Computed values

Calculations on the reaction TiBr4(g) + 3/2 SiH4(g) → TiSi(s) + 1/2 SiBr2(g) + 3/2 H2(g) + 3 HBr(g) with ωB97M(2) with measured sublimation enthalpies and rev-vdW-DF2's formation energy of the solid (remark: the same calculation in ωB97M-V missed its lab check) yield a 298 K reaction enthalpy of 2.63 eV.
With PBEsol, we obtain for the band of the O-H stretch of OH bonded to Hf and Zn (one mode per cell) at the reacting site after the step O-H* + ZnEt2 → O-ZnEt* + C2H6 on hydroxylated ($\bar{1}$11) surface of monoclinic HfO$_2$ with 2.3 terminal OH/nm² and 2.3 bridging OH/nm² (cell area 1.3 nm²) (remark: such values missed their lab check in r2SCAN+rVV10; the product may have lower forms) a harmonic vibrational wavenumber ν̃ of 3644 cm^-1.
Calculations on the reaction SiCl* + H* → HCl* + Si* on Si-terminated Mo5Si3(110) with optB88-vdW//rev-vdW-DF2 (remark: the same calculation in rev-vdW-DF2 missed its lab check) yield a transition-state energy relative to the separately adsorbed reactants of 2.03 eV.
With harmonic transition-state theory on optB88-vdW//rev-vdW-DF2, we obtain for the reaction cyclo[C(CH3)(SiH)CHCHCHCH]* → (MeCp)* + SiH* on Sc/Si-terminated ScSi(010) (axes c < a < b) (remark: the same calculation in rev-vdW-DF2 missed its lab check on barriers; the program warned about an electronic state) a log₁₀ of the forward rate constant k$_f$ (s⁻¹) at 200 °C of 9.6, a log₁₀ of the forward rate constant k$_f$ (s⁻¹) at 300 °C of 10.0, a log₁₀ of the forward rate constant k$_f$ (s⁻¹) at 400 °C of 10.4 and a log10 k$_b$ (s⁻¹ per site, unit coverages) at 300 °C of -3.9.
With r2SCAN, we obtain for substitutional O ($\mathrm{O_{Si}}$) in diamond cubic Si (-1 charge state, spin 1/2, O relaxed to an interstitial-like position next to its vacated site) a distance r(O–Si) to the 2 nearest Si atoms adjacent to O or to its site before relaxation of 1.68 Å, an O–Si stretching force constant for the 2 nearest Si atoms among the neighbors of O and of its initial site of 17.7 eV/Å², a d(O–Si) for the 3rd–4th closest Si atoms among the neighbours of O and of its original site of 3.05 Å and a radial force constant for the 3rd to 4th shortest O–Si contacts (counting Si atoms neighbouring O or its unrelaxed site) of 0.8 eV/Å².
With HSE06, we obtain for Mg$_2$Ir$_5$AlB$_2$ (P4/mbm, tetragonal) (r2SCAN-relaxed structure) a Fermi velocity averaged over the Fermi surface of 8.05 ×10⁵ m/s.
Calculations on Si-H bond breaking in SiF$_3$-H (etchant: HF, solvent: water) (3 added explicit waters, c(etchant) = 1 mol/L, along the associative path) with DLPNO-CCSD(T)/CBS//B3LYP-D4 plus ωB97M-V/SMD solvation (remark: this method missed its lab check) yield a Δ‡G at 25 °C (greatest increase from the reactants or any preceding local minimum) of 59.6 kJ/mol and a lg(k/s⁻¹) per bond from Eyring theory at 25 °C and c(etchant) = 1 mol/L of 2.4.
Calculations on the band of the rock of CH3 bonded to Si (mixed with the antisymmetric Si-C stretch of CH3 bonded to Si; the 2nd highest in wavenumber of 3 such; 2 modes per cell) at the reacting site after the step O-H* + SiMe3(NMe2) → O-SiMe3* + HNMe2 on (OH + H)/Ge(100)-(2×1) with one pair on every dimer and all pairs oriented alike along the row (cell area 1.3 nm²) with PBEsol (remark: not checked against measurements; the product may have lower forms; rough, from few k-points) yield a total in-plane IR intensity per cell (both components added) of 56 km/mol.
With r²SCAN+rVV10, we obtain for SiF$_4$ on clean Mo(110) (molecular adsorbate, areal density 0.89 nm⁻²) (remark: at best metastable, as a reacted form is lower in r2SCAN+rVV10) an adsorbate net charge from Bader analysis of -1.03 e and a ΔΦ of 0.41 eV.
Calculations on a Ga atom (bonded to 5 O; 2.66 Å from the defect) at interstitial H (charge +1; as a hydroxyl; nearest metals Ga at 2.3 Å, Ga at 2.7 Å, In at 2.8 Å, Zn at 2.9 Å and In at 3.0 Å) in amorphous InGaZnO4 (cooled at 3 K/ps) with HSE06 on r²SCAN geometries (remark: such values missed their lab check; a learned potential made the glass; includes a lasting rearrangement of the glass) yield a ⁷¹Ga QCC (C_Q) of 7.5 MHz.
With harmonic transition-state theory on r²SCAN+rVV10//rev-vdW-DF2, we obtain for the dissociation of adsorbed CHCHC into adsorbed CHC and adsorbed CH on the Ru/Si-terminated (110) surface of CsCl-type RuSi (remark: the same calculation in rev-vdW-DF2 missed its lab check on barriers) a log₁₀ of the forward rate constant k$_f$ (s⁻¹) at 200 °C of -1.7, a log₁₀ of the forward rate constant k$_f$ (s⁻¹) at 300 °C of 1.0, a log₁₀ of the forward rate constant k$_f$ (s⁻¹) at 400 °C of 2.9 and a log10 k$_b$ (s⁻¹ per site, unit coverages) at 300 °C of 7.6.
Calculations on the gas-phase protolysis IrCp(CO)2 + N2H4 → Ir(NH2NH)(CO)2 + CpH with transition-state theory with Eckart tunneling on PW6B95-D3(BJ)//ωB97X-D3(BJ) (remark: the same calculation in ωB97M-V missed its lab check on rates) yield a log₁₀ of the rate coefficient in cm³ molecule⁻¹ s⁻¹ at 100 °C in the high-pressure limit of -31.1, a log₁₀ of the rate coefficient in cm³ molecule⁻¹ s⁻¹ at 200 °C in the high-pressure limit of -27.6, a log₁₀ of the rate coefficient in cm³ molecule⁻¹ s⁻¹ at 300 °C in the high-pressure limit of -25.2 and a log₁₀ of the rate coefficient in cm³ molecule⁻¹ s⁻¹ at 400 °C in the high-pressure limit of -23.6.
Calculations on the 6 Ga atoms in amorphous In-Ga-Zn-O (In:Ga:Zn = 10:1:1) (defect-free, melt-quenched sample 4) with r²SCAN with semicore states (remark: such values missed their lab check; a learned potential made the glass) yield an absolute gallium-71 quadrupolar coupling C_Q averaged over all gallium atoms of 13.9 MHz and a mean abs(C_Q) of ⁷¹Ga (5 sites, Ga–O CN = 4) of 14.4 MHz.
Calculations on aqueous-phase Si–N bond breaking by HF in silicon nitride modeled by the Si(NH$_2$)F$_2$-NH$_2$ cluster (3 added explicit waters, c(etchant) = 1 mol/L, along the associative path) with ωB97M-V/SMD//B3LYP-D4 (remark: this method missed its lab check) yield an electronic energy of INT3 (adduct) relative to the separated reactants of -129.0 kJ/mol, an electronic energy of the fourth transition state relative to the separated reactants (Si-F forms) of -100.2 kJ/mol, a ΔE(INT4, adduct) vs. separated reactants of -186.3 kJ/mol, an electronic energy of the fifth transition state (Si–N bond breaking) relative to the isolated reactants of -122.9 kJ/mol and a ΔE$_{elec}$ of the product complex vs. separated reactants of -147.7 kJ/mol.
With ωB97M-V//ωB97X-D3(BJ), we obtain for the gas-phase dissociation Co(SiCl3)(CO)2⁻ → Co(CO)2⁻ + SiCl3 (remark: not checked against measurements; a ground state's spin is unsure; spin-contaminated) a dissociation energy at 0 K of 4.13 eV.
Calculations on the aqueous cleavage of the Si-Si bond of Si(SiH3)(OH)2-SiH3 (a cluster model of silicon) by HF2⁻ (3 further explicit waters, etchant at 1 mol/L, associative path) with r²SCAN-D4/SMD//B3LYP-D4 (remark: this method missed its lab check; the change with temperature is unreliable) yield a lg(k/s⁻¹) per bond from Eyring theory at 80 °C and c(etchant) = 1 mol/L of 4.8.
With r²SCAN-D4/SMD//B3LYP-D4, we obtain for the aqueous cleavage of the Si-O bond of Si(OH)3-OSiF3 (a cluster model of SiO2) by acid hydrolysis with H3O⁺ (3 further explicit waters, etchant at 1 mol/L, associative path) (remark: this method missed its lab check; the change with temperature is unreliable; probably too high, as the hydronium must stay beside the bond) a lg(k/s⁻¹) per bond from Eyring theory at 80 °C and c(etchant) = 1 mol/L of 0.2 and a lg(k/s⁻¹) per bond from Eyring theory at 160 °C and c(etchant) = 1 mol/L of 0.8.
With HSE06 on r²SCAN geometries, we obtain for an O atom (bonded to 2 In, 1 Ga and 1 Zn; 3.94 Å from the defect) at an O vacancy (charge 0; the missing O was bonded to 1 In and 2 Ga; nearest metals Ga at 1.4 Å, Ga at 1.7 Å, In at 2.3 Å, Ga at 3.5 Å and Zn at 3.6 Å) in amorphous In-Ga-Zn-O (In:Ga:Zn = 2:3:1) (remark: such values missed their lab check; a learned potential made the glass; the sign means little, as η is near 1) a nuclear quadrupole coupling constant C_Q of ¹⁷O of -2.36 MHz.
With PBE0-D3(BJ)//ωB97X-D3(BJ), we obtain for the gas-phase dissociative electron attachment e⁻ + CpH → C5H5⁻ (SMILES [C]1=CCC=C1) + H (parent molecule: cyclopentadiene) (remark: not checked against measurements) a thermodynamic energy threshold E$_{thr}$ at 0 K of 3.85 eV.
With HSE06, we obtain for wurtzite Al$_{0.75}$Sc$_{0.25}$N alloyed with Ca and Si at 4.17% and 4.17% of the cation sites, respectively (zero pressure, one Al$_{32}$Sc$_{12}$Si$_2$Ca$_2$N$_{48}$ SQS, single-domain state) (remark: not checked against measurements) a stress-form piezoelectric constant (e33) of 2.18 C/m², a stress-form piezoelectric constant (e31) of -0.68 C/m², a stress-form piezoelectric constant (e15) of -0.30 C/m² and an effective thin-film piezoelectric coefficient e$_{31}$,f of -1.81 C/m².
Calculations on one Zr atom on unsupported monolayer h-BN with a four-atom pore (one B and its three neighbours missing) with r²SCAN+rVV10 (remark: not checked against measurements; the atom falls into the opening, which then holds it; leaving the opening costs more) yield a barrier to cross the sheet from its landing position of 0.00 eV.
With r²SCAN+rVV10 on rescaled rev-vdW-DF2 geometries, we obtain for a single substitutional Ga impurity in the surface plane of Nb(110) (remark: the same calculation in rev-vdW-DF2 missed its lab check on pure metals) a ΔE$_{sub}$ (Ga from GaH$_3$(g) − 3/2 H$_2$(g), Nb to Nb(s)) of -2.83 eV and an energy change on moving the impurity to this site from an equivalent site 4.6 Å below the surface of -0.38 eV.
Calculations on the reaction 5 NiAl(s) + Ni(PF3)4(g) → 4 AlF3(s) + 3 Ni2P(s) + AlP(s) with r²SCAN+rVV10//rev-vdW-DF2 (remark: this method missed its lab check, putting depositions too far uphill) yield an electronic energy of reaction of -20.41 eV, a free energy change of the reaction at 200 °C, 1 bar of each gas of -18.73 eV, a free energy change of the reaction at 300 °C, 1 bar of each gas of -18.38 eV and a free energy change of the reaction at 400 °C, 1 bar of each gas of -18.04 eV.
Calculations on the Ga-As hydrolysis step in acidic wet etching of GaAs (modeled by the Ga(OH)$_2$(H$_2$O)-AsH$_2$ cluster) with aqueous H$_3$O⁺ (reactants plus 6 explicit H2O, etchant conc. 1 M, hydrolysis route) with r²SCAN-D4/SMD//B3LYP-D4 (remark: this method missed its lab check; includes the metal's uptake of water; the metal may hold too few waters) yield a ΔG of the reactant complex vs. separated reactants (25 °C) of -34.4 kJ/mol, a Gibbs energy of the first transition state relative to the separated reactants (3 H transfers, 25 °C) of 30.9 kJ/mol, a free-energy change at 25 °C from the separated reactants to the intermediate with the bond unbroken and no new group besides water on the metal of -9.6 kJ/mol and a ΔG$_{PC}$ relative to isolated reactants (T = 25 °C) of -21.0 kJ/mol.